β-Bi$_{2}$O$_{11}$Ti$_{4}$ by GGA-PBE -> lattice constant a 14.93 Å, b lattice parameter 3.791 Å, cell parameter along the c axis 10.32 Å
ordered In$_{0.6}$Al$_{0.4}$P$_{0.6}$As$_{0.4}$ (No. 160) by GGA-PBEsol -> calculated direct gap E$_{g}$,dir 0.658 eV
Cl$_{6}$LuY, 2D slab by RPBE -> E$_{vac}$ − E$_{CBM}$ 2.86 eV
Se$_{2}$Zr (No. 14), tantalum atom occupying a zirconium lattice site (Ta$_{Zr}$), 12.5% Ta doping by r²SCAN -> lattice constant a 6.432 Å, b lattice parameter 6.684 Å, cell parameter along the c axis 6.674 Å, average nearest-neighbor distance at the 7-coordinate dopant site 2.686 Å, ΔV$_{atom}$/V$_{atom}$ -0.952 %